First-principles data

crystal	space group	case	theory	remark	result
Ge-I	-	Y at a substitutional site, Y relaxes away from the ideal site, net defect charge +1, phonon scattering by carriers not included	HSE06 (partly with r2SCAN force constants) + T-matrix and Boltzmann transport	the same calculation in r2SCAN missed its lab check on dopants that give free carriers; from a small supercell, whose images affect the defect strongly; rough, as an atom is too loosely held to be harmonic	concentration of defects at which the phonon thermal conductivity at room temperature falls by 10% 2.2e+18 cm^-3; concentration of defects at which the phonon thermal conductivity at room temperature falls by 50% 4.1e+19 cm^-3
zinc-blende Ge0.5Si0.5	-	Zr-for-Si substitution, ordered configuration, neutral defect, Zr displaced from the lattice site on relaxation	PBEsol (partly with r2SCAN force constants) + T-matrix and Boltzmann transport	the same calculation in r2SCAN missed its lab check; from a small supercell, whose images affect the defect strongly; the real, disordered material conducts heat much less well	concentration of defects at which the phonon thermal conductivity at room temperature falls by 10% 1.5e+18 cm^-3; concentration of defects at which the phonon thermal conductivity at room temperature falls by 50% 2.7e+19 cm^-3
4H-SiC	-	Hf-for-C substitution, 4H polytype, hexagonal C site, charge state +2, Hf relaxed off-center, resembling a vacancy-interstitial pair, free-carrier scattering neglected, directionally averaged	r2SCAN + T-matrix and Boltzmann transport	this method missed its lab check on dopants that give free carriers; the defect's scattering is probably a little low	concentration of defects at which the phonon thermal conductivity at room temperature falls by 10% 7.3e+17 cm^-3; concentration of defects at which the phonon thermal conductivity at room temperature falls by 50% 1.5e+19 cm^-3
cubic AlAs	-	Sb-for-Al substitution, charge state +2, free-carrier scattering neglected	HSE06 (partly with r2SCAN force constants) + T-matrix and Boltzmann transport	the same calculation in r2SCAN missed its lab check on dopants that give free carriers; the defect's scattering is probably a little low; from a small supercell, whose images affect the defect strongly	concentration of defects at which the phonon thermal conductivity at room temperature falls by 10% 3.3e+18 cm^-3; concentration of defects at which the phonon thermal conductivity at room temperature falls by 50% 4.4e+19 cm^-3
MgO	Fm-3m	vacancy on Mg's site, charge -2, no free-carrier scattering	HSE06 (partly with r2SCAN force constants) + T-matrix and Boltzmann transport	the same calculation in r2SCAN missed its lab check on dopants that give free carriers; the defect's scattering is probably a little low; the change in the bonds probably reaches beyond the atoms calculated; a lower structure may have been missed; this charge state may not be the stable one	concentration of defects at which the phonon thermal conductivity at room temperature falls by 10% 3.5e+19 cm^-3; concentration of defects at which the phonon thermal conductivity at room temperature falls by 50% 5.6e+20 cm^-3
bixbyite In2O3	Ia-3	Pd on In's site, S6-symmetric In site, charge +1, no free-carrier scattering	PBEsol (partly with r2SCAN force constants) + T-matrix and Boltzmann transport	the same calculation in r2SCAN missed its lab check on dopants that give free carriers; the defect's scattering is probably a little low	concentration of defects at which the phonon thermal conductivity at room temperature falls by 10% 2.1e+20 cm^-3
Ga1 In1 O4 Zn1	R3m	Pt-for-Zn substitution, ordered approximant, +2 charged defect, 2 unpaired e⁻, excl. free-carrier scattering, directional avg.	r2SCAN + T-matrix and Boltzmann transport	this method missed its lab check on dopants that give free carriers; the defect's scattering is probably a little low; leaves out scattering by the defect's spin or reorientation; the real, disordered material conducts heat much less well	concentration of defects at which the phonon thermal conductivity at room temperature falls by 10% 8.4e+18 cm^-3; concentration of defects at which the phonon thermal conductivity at room temperature falls by 50% 1.7e+20 cm^-3
wurtzite AlN	P63mc	B-for-Al substitution, neutral charge state, isotropic average	PBEsol (partly with r2SCAN force constants) + T-matrix and Boltzmann transport	the same calculation in r2SCAN missed its lab check	concentration of defects at which the phonon thermal conductivity at room temperature falls by 10% 2.7e+19 cm^-3; concentration of defects at which the phonon thermal conductivity at room temperature falls by 50% 4.4e+20 cm^-3
β-Ga2O3	-	Ge-for-Ga substitution, Ga(tet) site, charge state +1, excluding phonon-carrier scattering, isotropic average	r2SCAN + T-matrix and Boltzmann transport	this method missed its lab check on dopants that give free carriers; the defect's scattering is probably a little low	concentration of defects at which the phonon thermal conductivity at room temperature falls by 10% 3.7e+20 cm^-3
C	Fd-3m	Ni on C's site, charge +1, 1 unpaired electron, no free-carrier scattering	HSE06 (partly with r2SCAN force constants) + T-matrix and Boltzmann transport	the same calculation in r2SCAN missed its lab check on dopants that give free carriers; leaves out scattering by the defect's spin or reorientation; rough, as its spin state depends on the k-points; rough, as a distortion around the defect is nearly unstable	concentration of defects at which the phonon thermal conductivity at room temperature falls by 10% 5.6e+17 cm^-3; concentration of defects at which the phonon thermal conductivity at room temperature falls by 50% 9.5e+18 cm^-3
cubic BN	-	P interstitial, charge state +1, free-carrier scattering neglected	PBEsol (partly with r2SCAN force constants) + T-matrix and Boltzmann transport	the same calculation in r2SCAN missed its lab check on dopants that give free carriers; the defect's scattering is probably a little low	concentration of defects at which the phonon thermal conductivity at room temperature falls by 10% 2.3e+18 cm^-3; concentration of defects at which the phonon thermal conductivity at room temperature falls by 50% 2.9e+19 cm^-3
diamond cubic Si	Fd-3m	Fe interstitial, charge state +1, 3 unpaired electrons, free-carrier scattering neglected	HSE06 (partly with r2SCAN force constants) + T-matrix and Boltzmann transport	the same calculation in r2SCAN missed its lab check on dopants that give free carriers; leaves out scattering by the defect's spin or reorientation; rough, as its electronic state depends on the k-points	concentration of defects at which the phonon thermal conductivity at room temperature falls by 10% 4.5e+18 cm^-3; concentration of defects at which the phonon thermal conductivity at room temperature falls by 50% 9.1e+19 cm^-3
zinc-blende GaAs	F-43m	Te-for-As substitution, charge state +1, free-carrier scattering neglected	r2SCAN + T-matrix and Boltzmann transport	this method missed its lab check on dopants that give free carriers; the defect's scattering is probably a little low	concentration of defects at which the phonon thermal conductivity at room temperature falls by 10% 3e+19 cm^-3; concentration of defects at which the phonon thermal conductivity at room temperature falls by 50% 4.6e+20 cm^-3
wurtzite ZnO	P63mc	As on Zn's site, charge +3, no free-carrier scattering, averaged over directions	r2SCAN + T-matrix and Boltzmann transport	this method missed its lab check on dopants that give free carriers; the defect's scattering is probably a little low	concentration of defects at which the phonon thermal conductivity at room temperature falls by 10% 8e+18 cm^-3; concentration of defects at which the phonon thermal conductivity at room temperature falls by 50% 1.3e+20 cm^-3
tetragonal rutile SnO2	-	Nb-for-Sn substitution, direction-averaged, defect charge +1, carrier-phonon scattering not included	HSE06 (partly with r2SCAN force constants) + T-matrix and Boltzmann transport	the same calculation in r2SCAN missed its lab check on dopants that give free carriers; the defect's scattering is probably a little low; the change in the bonds probably reaches beyond the atoms calculated	concentration of defects at which the phonon thermal conductivity at room temperature falls by 10% 6.8e+19 cm^-3
alpha-Al2O3	R-3c	Cu on Al's site, neutral, 2 unpaired electrons, averaged over directions	PBEsol (partly with r2SCAN force constants) + T-matrix and Boltzmann transport	the same calculation in r2SCAN missed its lab check; leaves out scattering by the defect's spin or reorientation	concentration of defects at which the phonon thermal conductivity at room temperature falls by 10% 7.4e+19 cm^-3
wurtzite BeO	P63mc	Ge-for-Be substitution, neutral charge state, isotropic average	r2SCAN + T-matrix and Boltzmann transport	this method missed its lab check	concentration of defects at which the phonon thermal conductivity at room temperature falls by 10% 3.8e+18 cm^-3; concentration of defects at which the phonon thermal conductivity at room temperature falls by 50% 4.6e+19 cm^-3
zinc-blende InAs	F-43m	Mg-for-In substitution, charge state -1, free-carrier scattering neglected	HSE06 (partly with r2SCAN force constants) + T-matrix and Boltzmann transport	the same calculation in r2SCAN missed its lab check on dopants that give free carriers; the defect's scattering is probably a little low; the change in the bonds probably reaches beyond the atoms calculated	concentration of defects at which the phonon thermal conductivity at room temperature falls by 10% 2.3e+19 cm^-3; concentration of defects at which the phonon thermal conductivity at room temperature falls by 50% 3.5e+20 cm^-3
zinc-blende BP	F-43m	H interstitial, charge state -1, free-carrier scattering neglected	r2SCAN + T-matrix and Boltzmann transport	this method missed its lab check on dopants that give free carriers	concentration of defects at which the phonon thermal conductivity at room temperature falls by 10% 7.7e+18 cm^-3; concentration of defects at which the phonon thermal conductivity at room temperature falls by 50% 2.4e+20 cm^-3
beta-Si3N4	P63/m	In on Si's site, charge -3, In relaxed off the site, like an interstitial beside a vacancy, no free-carrier scattering, averaged over directions	HSE06 (partly with r2SCAN force constants) + T-matrix and Boltzmann transport	the same calculation in r2SCAN missed its lab check on dopants that give free carriers; the defect's scattering is probably a little low; this method makes the pure crystal's conductivity far too high; a defect's relative effect may be much too large	concentration of defects at which the phonon thermal conductivity at room temperature falls by 10% 2e+18 cm^-3; concentration of defects at which the phonon thermal conductivity at room temperature falls by 50% 3e+19 cm^-3
wurtzite GaN	-	S-for-N substitution, direction-averaged, defect charge +1, carrier-phonon scattering not included	PBEsol (partly with r2SCAN force constants) + T-matrix and Boltzmann transport	the same calculation in r2SCAN missed its lab check on dopants that give free carriers; the defect's scattering is probably a little low	concentration of defects at which the phonon thermal conductivity at room temperature falls by 10% 1.6e+19 cm^-3; concentration of defects at which the phonon thermal conductivity at room temperature falls by 50% 2.8e+20 cm^-3
cubic AlSb	-	Ge-for-Al substitution, charge state +1, free-carrier scattering neglected	HSE06 (partly with r2SCAN force constants) + T-matrix and Boltzmann transport	the same calculation in r2SCAN missed its lab check on dopants that give free carriers; the defect's scattering is probably a little low	concentration of defects at which the phonon thermal conductivity at room temperature falls by 10% 1.8e+19 cm^-3; concentration of defects at which the phonon thermal conductivity at room temperature falls by 50% 2.7e+20 cm^-3
zinc-blende GaP	F-43m	F on P's site, charge +2, F relaxed off the site, no free-carrier scattering	PBEsol (partly with r2SCAN force constants) + T-matrix and Boltzmann transport	the same calculation in r2SCAN missed its lab check on dopants that give free carriers; the defect's scattering is probably a little low	concentration of defects at which the phonon thermal conductivity at room temperature falls by 10% 7.8e+17 cm^-3; concentration of defects at which the phonon thermal conductivity at room temperature falls by 50% 1.8e+19 cm^-3
cubic BAs	F-43m	O on As's site, charge +1, O relaxed off the site, no free-carrier scattering	PBEsol (partly with r2SCAN force constants) + T-matrix and Boltzmann transport	the same calculation in r2SCAN missed its lab check on dopants that give free carriers; from a small supercell, whose images affect the defect strongly	concentration of defects at which the phonon thermal conductivity at room temperature falls by 10% 3.3e+17 cm^-3; concentration of defects at which the phonon thermal conductivity at room temperature falls by 50% 3.3e+18 cm^-3
hexagonal InN	-	As-for-In substitution, direction-averaged, defect charge +2, carrier-phonon scattering not included	HSE06 (partly with r2SCAN force constants) + T-matrix and Boltzmann transport	the same calculation in r2SCAN missed its lab check on dopants that give free carriers; the defect's scattering is probably a little low	concentration of defects at which the phonon thermal conductivity at room temperature falls by 10% 5.6e+18 cm^-3; concentration of defects at which the phonon thermal conductivity at room temperature falls by 50% 1.2e+20 cm^-3